Computed values

Within r2SCAN, the (010) surface of Y2Au (Pnma) is found to have an electron work function of 3.3 eV. The (001) surface of CaSnF6 (P2_1/c) was studied in band alignment (HSE06, as a correction to r2SCAN+rVV10), where its HSE06 limiting barrier height for carriers from CdTe equals 0.25 eV, its hole barrier height Φh from CdTe (HSE06, most stable facet) equals 6.08 eV and its HSE06 conduction band offset relative to CdTe for the most stable surface equals 0.25 eV.